Calculated properties

AlTi3 (I4/mmm) / LDA / near-Fermi-level density of states (DOS, window half-width ≈ 0.2 eV): 1.034 states/eV per atom / mean carrier speed at the Fermi energy: 2.254 10⁵ m/s
Rh3Hf2Y (P4/mmm) / GGA-PBEsol / room-temperature resistivity: 28.7 μΩ cm
BiCaBaF (P4/nmm) / GGA-PBEsol / volume: 29.5 Å3/atom
AuCoSr2P (P4/mmm) / PET-OMat-S (machine-learned potential) / c44: 1.24 GPa / νH: 0.353